DFT results

At the PBEsol on HSE06 geometries level, a complex of a C atom occupying an O lattice site and a La atom occupying a Hf lattice site in monoclinic hafnium oxide (P21/c) (charge 0, spin 1/2, on the O site with 4 Hf at a mean 2.20 Å, about C1 symmetry, nucleus: O with 3 Hf at 2.02 to 2.14 Å, 4.49 Å from the atom with the most spin) shows an a_iso(¹⁷O) of -11.5 MHz, an A_dip(¹⁷O) (A∥ = A_iso + 2A_dip) of -2.82 MHz, a ¹⁷O NQCC of -0.87 MHz and an atomic spin population (Voronoi partitioning) of 0.018 electrons.